At the r²SCAN+rVV10 level, an interstitial platinum atom in γ-InSe shows a distance from the Pt atom to its nearest neighbour, In (charge 0) of 2.63 Å. According to r²SCAN+rVV10//rev-vdW-DF2, SiF2CH3* dissociation to SiFCH3* + F* on the CoSi2(110) surface exposing both Co and Si (remark: not checked against measurements) has a reaction energy (each species adsorbed separately) of 0.24 eV. At the binary-encounter-Bethe (BEB) theory on G0W0 levels//ωB97X-D3(BJ) level, gaseous IrCp (name: (cyclopentadienyl)iridium) (remark: not checked against measurements) shows a peak total electron-impact ionization cross section of 21.4 Å² and an electron energy at the peak of the ionization cross section of 67 eV. According to HSE06 at r²SCAN's lattice, a niobium–silicon defect pair (Nb_Zr–Si_Zr) in baddeleyite (ZrO2) (charge state 0, C1 symmetry) has a mean distance from Si to 3 O neighbours (for the defect's Si) of 1.655 Å. According to HSE, a carbon–vacancy defect pair (C_O–V_O) in beta-Ga2O3 (C2/m, No. 12) (O sites: CN = 3 to Ga, d_avg = 1.91 Å, and CN = 4 to Ga, d_avg = 2.01 Å, M = 0 μB (q = +2), 1 μB (q = +1), metastable at q = +2) (remark: one charge is never the lowest (negative U); such values missed their lab check) has an emission width at 0 K (electron capture at charge +2) of 0.52 eV. At the rev-vdW-DF2 with HSE06 band edges level, a silicon substitutional on antimony in tetragonal Al2SbAs (P-4m2, No. 115) (ordered alloy, elemental reference states for all atomic chemical potentials) (remark: not checked against measurements) shows a formation energy with Fermi level in mid gap of 0.76 eV and a most stable charge with Fermi level in mid gap of -1 e. According to G0W0@ωB97X-D3(BJ)//ωB97X-D3(BJ), gaseous Mn(OH)2 (name: dihydroxomanganese) (remark: not checked against measurements) has a binding energy of occupied level 7 (counted from the highest, with levels of like energy grouped) of 13.0 eV, a binding energy of occupied level 8 (counted from the highest, with levels of like energy grouped) of 13.3 eV, a binding energy of occupied level 9 (counted from the highest, with levels of like energy grouped) of 13.7 eV, a binding energy of occupied level 10 (counted from the highest, with levels of like energy grouped) of 15.5 eV, a binding energy of occupied level 11 (counted from the highest, with levels of like energy grouped) of 15.8 eV and a binding energy of occupied level 12 (counted from the highest, with levels of like energy grouped) of 16.4 eV. At the r²SCAN+rVV10 level, the band of the Si-O stretch of OH bonded to Ga and Si (one mode per cell) at the reacting site after the step O-SiMe3* + GaMe3 → O-GaMe2* + SiMe4 (earlier: SiMe3(NMe2) binds at O-H and loses NMe2 as HNMe2) on α-cristobalite SiO2(101) with 4.9 single silanols per nm² (1.6 nm² cell) (remark: the product may have lower forms) shows a mean length of the stretching bonds of 1.662 Å and a Cartesian force constant between the bond's two atoms (along the bond) of 20.6 eV/Å². According to r²SCAN+rVV10//rev-vdW-DF2, H2O2* → OOH* + H* on Rh(111) precovered with 6.0 Cl/nm² (A = 1.01 nm²) (remark: not checked against measurements; an adsorbed state may be short-lived; the slab's lower magnetic state isn't used) has a reaction energy (each species adsorbed separately) of 0.39 eV. At the HSE06 + one-dimensional multiphonon theory level, Al on Ti's site in rutile TiO2 (P42/mnm) (net spin 2 μB at charge +1 and 1 μB at charge 0) (remark: the carrier changes its orbital on the way; depends on the cell's size; the host also self-traps holes; from an extrapolated curve; such values missed their lab check badly, and real capture can be far faster) shows a direct multiphonon capture cross-section at 300 K (hole capture at charge 0) of 7.9e-17 cm², a direct multiphonon capture cross-section at 150 K (hole capture at charge 0) of 2.2e-18 cm², a direct multiphonon capture cross-section at 450 K (hole capture at charge 0) of 3.6e-16 cm², a direct multiphonon capture coefficient at 300 K (hole capture at charge 0) of 5.7e-10 cm³/s and an activation energy of the capture cross-section near 300 K (hole capture at charge 0) of 0.11 eV. At the r²SCAN on HSE06 geometries level, an aluminum–hydrogen defect pair (Al_Mg–H_i) in cubic MgO (Fm-3m, No. 225) (charge +1, spin 1/2, about Cs symmetry, nucleus: O with 1 H at 1.91 Å and 6 Mg at 2.06 to 2.18 Å, 1.91 Å from the atom with the most spin, mean of 2 alike) (remark: this charge is never the stable one) shows a quadrupole coupling eQVzz/h of ¹⁷O of -0.70 MHz and a net spin on the atom (in its Voronoi cell) of 0.129 electrons. According to r²SCAN+rVV10, Re_4/ML-MoTe2 (ML = monolayer) (putative global minimum, unreacted with the surface) (remark: this method missed its lab check; rests on an intact structure that is metastable against reacting with the surface) has an energy per atom relative to the bulk metal of 3.90 eV, a binding energy per atom against free atoms (positive if bound) of 4.06 eV and an energy to split into adsorbed clusters of 2 and 2 atoms of 4.85 eV. At the r²SCAN+rVV10+SOC level, an adatom of H on free-standing monolayer ZrNCl (β) (remark: depends on the cell's size; a carrier spreads over the cell; the same atoms are lower as another defect; such values missed their lab check) shows a transition level above valence band (+1/0) of 1.85 eV, a transition level below conduction band (+1/0) of 0.34 eV, a transition level relative to the vacuum level (+1/0) of -5.09 eV, a transition level above valence band (0/-1) of 2.58 eV, a transition level below conduction band (0/-1) of -0.39 eV and a transition level relative to the vacuum level (0/-1) of -4.36 eV. At the r²SCAN+rVV10 level, the band of the symmetric C-H stretch of CH3 bonded to Si (3 modes per cell) at the reacting site after the step O-H* + SiMe3(NMe2) → O-SiMe3* + HNMe2 on hydroxylated bixbyite Y2O3(111), with 3.1 bridging OH per nm² (1.9 nm² cell) (remark: not checked against measurements; the product may have lower forms) shows an infrared intensity (per cell, field normal to the surface) of 4.1 km/mol. According to r²SCAN+rVV10, the reaction Si-O + NH3 → Si-NH2 + H-O of one molecule with one Si-O bond in glassy La2Si2O7 (at one 1.64 Å bond picked for a low product, with the attacked Si bonded to 4 O, and the leaving O to 1 Si and 2 La at angles of 86° and 165° to the bond, before the molecule comes) (remark: a learned potential made the glass) has a Bader charge of the attacked Si of 3.21 e and a Bader charge of the leaving O of -1.55 e. At the rev-vdW-DF2 on r²SCAN+rVV10 geometries level, one S atom on free-standing graphene with a trivacancy (translocation transition state) (remark: bonds of the sheet break open; the top is a crossing of two spin states, not a saddle) shows a net spin moment of 2 μB. According to r²SCAN molecular dynamics, the recoil ejection of O from the surface of fluorinated rutile SnO2(110), with 4.7 terminal F and 4.7 bridging F per nm² (one trajectory with 9.171 eV imparted along the outward normal to O lying 2.02 Å below the uppermost atom and held to the surface by 3 O-Sn bonds, 1.29 nm² surface cell at 0 K) has a kinetic energy of the O along the normal (at 71.14 fs) of 0.92 eV. According to harmonic transition-state theory on RPBE//rev-vdW-DF2, the reaction Cu(hfac)(vtms)* → Cu(hfac)* + vtms* on Al-terminated θ-CuAl2(001) precovered with 21.9 Cu per nm² (1.83 nm² cell, hfac: hexafluoroacetylacetonate, vtms: vinyltrimethylsilane, SiC5H12) (remark: the surface itself rearranges; the layer rearranges into a lower form than its reference; it may split as it lands; counts from the reactant's rearranged layer; the layer is metastable; may be too fast, as any rise to the separated fragments isn't counted; the reactant is unbound in this method, so this means little) has a log10 of the forward rate constant in s⁻¹ (200 °C) of 7.5, a log10 of the forward rate constant in s⁻¹ (300 °C) of 8.3 and a log10 of the forward rate constant in s⁻¹ (400 °C) of 8.9. At the PW6B95-D3(BJ)//ωB97X-D3(BJ) level, the reactant complex of the gas-phase protolysis GaF2I + HI → GaFI2 + HF (singlet) (remark: not checked against measurements) shows an enthalpy at 298 K relative to the separated reactants of -32.3 kJ/mol. According to GGA-PBEsol, wurtzite ZnO with Be on 25% of the cation sites ((0001) film at +2% biaxial strain, one quasi-random Zn36Be12O48 cell, lowest unconstrained path found for polarization reversal in 48 formula units) (remark: not checked against measurements) has a switching barrier of 44.3 meV per formula unit. At the r²SCAN+rVV10 level, the reaction Si-C + CH3OH → Si-OCH3 + H-C of one molecule with one Si-C bond in amorphous SiBCN (hydrogen content 8 at.%, cell composition Si28B24N54C8H10) (for the bond with the lowest-lying transition state identified) (remark: barely checked against measurements; the glass is a bond-switching model; this glass's gap and easiest reactions may be those of defects; probably about 0.2 eV too low, to judge by coupled cluster on molecules; the molecule may have easier ways to react; the attacked bond doesn't fully break) shows an activation barrier (from the molecule's lowest state beside the bond) of 0.71 eV. According to r²SCAN+rVV10, the reaction SiH3CH3(g) → SiH2CH3* + H* (dissociative adsorption) at the two atoms of one dimer (bare Si and bare Si) on clean Si(001)-2×1, strained by +1.5% in its plane (2.44 nm² cell) (remark: this method missed its lab check on barriers) has an activation barrier (from the adsorbed state) of 0.28 eV and an overall barrier (largest rise from any state to a later one) of 0.28 eV. At the r²SCAN+rVV10 on rev-vdW-DF2 geometries level, an ordered monolayer of the alcohol C10H5F17O (R-OH → RO* + H*, R = 1H,1H,2H,2H-perfluorodecyl, H* on a surface anion) on bare hex-La2O3(0001) (molecular coverage 3.74 nm⁻², 2 per periodic cell) (remark: this kind of calculation missed its lab check; such changes were mostly too negative; includes a rearrangement of the surface) shows a change in work function on coating (the step in the vacuum level, with no band bending) of 0.68 eV. At the RPBE level, V segregant at the Ti-terminated Ru(0001)/TiN(111) coincidence interface (1 solute per 1.01 nm², 16:13 surface unit cell match, twist angle 13.9°, TiN strain 0.3% and 0.3%) (remark: the same calculation in r2SCAN missed its lab check; an idealized interface, with no sites tried inside the TiN; the conductor would break within itself first) shows a Rice-Wang change in the work of separation per solute atom (negative if embrittling) (solute on the TiN fracture surface) of 1.69 eV. According to HSE, a cadmium–vacancy defect pair (Cd_Ga–V_Ga) in wurtzite GaN (total magnetization (μB): 2 for q = +2, 1 for q = +1) (remark: the same atoms are lower as another defect; such energies were too low in their lab check) has a vertical emission energy if radiative (electron capture at charge +2) of 2.08 eV and a vertical photoionization energy (hole release from charge +2) of 1.13 eV. At the r²SCAN level, hexagonal Ge3N4 (P6_3/m, No. 176) (β-Si3N4 structure, (01-10)[0001] shear, other stress components relaxed) shows a shear modulus (at small strain) of 72 GPa. At the rev-vdW-DF2 level, the reaction Al(CH3CH(CH2)CH3)Cl* → AlCl* + CH3CH(CH2)CH3* on Al-terminated D023-ZrAl3(110) (remark: this method puts whole depositions too far uphill) shows a reaction energy (each species adsorbed separately) of 0.42 eV. At the harmonic transition-state theory on r²SCAN+rVV10//rev-vdW-DF2 level, the reaction Ni(iPr-amd)2* → Ni(CH3CH(CH3)NC(CH2)NCH(CH3)CH3)(iPr-amd)* + H* on Ni/Si-terminated NiSi(111) precovered with 3.9 CH3 per nm² (1.54 nm² cell, iPr-amd: N,N'-diisopropylacetamidinate) (remark: the same calculation in rev-vdW-DF2 missed its lab check on clean surfaces' barriers; an adsorbed state may be short-lived; the surface itself rearranges; the layer rearranges into a higher form than its reference, and a lower one may exist; may be too fast, as any rise to the separated fragments isn't counted) shows a log10 of the forward rate constant in s⁻¹ (200 °C) of -4.5, a log10 of the forward rate constant in s⁻¹ (300 °C) of -2.4 and a log10 of the forward rate constant in s⁻¹ (400 °C) of -0.9. According to r²SCAN+rVV10, nickel cluster (n = 5) on a bare RuO2(110) substrate (putative global minimum, unreacted with the surface) (remark: this method missed its lab check; rests on an intact structure that is metastable against reacting with the surface; the slab's magnetism may be an artefact) has an energy to split into adsorbed clusters of 3 and 2 atoms of 0.82 eV. According to LC-ωPBE-D3(BJ)/SMD//B3LYP-D4, the aqueous cleavage of the In-O bond of [In(OH)3-OSi(OH)3]⁻ (a cluster model of a silicate of In) by H3PO4 (3 further explicit waters, etchant at 1 mol/L, a path on which the metal first binds the new group) (remark: this method missed its lab check; the change with temperature is unreliable; a structure keeps a stray imaginary mode; the metal has fewer neighbors than in many solids, so may react far more easily than its film; the metal may hold too few waters; ωB97M-V's barriers on metals are below measured ones; forms with a further bridge, which can be much lower, were left out) has a log10 of the Eyring rate per bond in s⁻¹ (80 °C, 1 mol/L of etchant) of 6.9 and a log10 of the Eyring rate per bond in s⁻¹ (160 °C, 1 mol/L of etchant) of 7.9. According to HSE, a vanadium substitutional on hafnium in hafnon (HfSiO4) (remark: this method missed its lab check on levels) has a zero phonon line (electron capture at charge 0) of 4.70 eV, a relaxation energy (electron capture at charge 0) of 1.34 eV, a mean phonon energy (electron capture at charge 0) of 71 meV, a lower bound on the Huang Rhys factor (electron capture at charge 0) of 18.8, a classical barrier to nonradiative capture (electron capture at charge 0) of 2.11 eV and an emission peak if radiative (electron capture at charge 0) of 3.36 eV. According to transition-state theory on r²SCAN+rVV10, an indium adatom on tantalum (100) (remark: this method missed its lab check on barriers) has a rate per path of hopping in the easiest direction (25 °C) of 0.00028 s⁻¹, a rate per path of hopping in the easiest direction (100 °C) of 0.48 s⁻¹, a rate per path of hopping in the easiest direction (250 °C) of 2300 s⁻¹ and a rate per path of hopping in the easiest direction (400 °C) of 250000 s⁻¹.